Computed values

compound  space group  functional  result
tetragonal Sn2Ni9Fe  P4/mmm, tetragonal  r2SCAN+SOC  MAE/V -0.027 MJ/m³; magnetocrystalline anisotropy energy -0.0041 meV per magnetic atom
trigonal IrMnSrO6  P312, trigonal  r2SCAN+SOC  MAE/V 22.9 MJ/m³; magnetocrystalline anisotropy energy 8.6 meV per magnetic atom
tetragonal Cr5V4Nb  P4/mmm, tetragonal  r2SCAN+SOC  MAE/V -0.14 MJ/m³
Pd5Pt3  R-3m  r2SCAN+SOC  MAE/V 2.44 MJ/m³; magnetocrystalline anisotropy energy 0.23 meV per magnetic atom; μ₀H_a 19 T